DFT results

Co2Cu5 [Immm], (100) surface, 6.1 Å film by DFT-LDA (remark: doubtful: it includes the strain energy of another functional's geometry) → surface energy 2.78 J/m2
Ca-Y compound CaY$_8$ [I4/mmm], neutral C in an interstitial position (C$_{i}$), 27-atom cell by HSEsol → density of states within about 0.4 eV of the Fermi level 1.357 states/eV per atom
Pt4ZnAu3 [Fmm2] by PET-OMAD-S (machine-learned potential) → volume 15.5 Å³/atom
Mn-Co-Ni-Pt compound MnCo$_2$Ni$_4$Pt [Fmm2] by GGA-PBEsol → net moment 1.22 μB/atom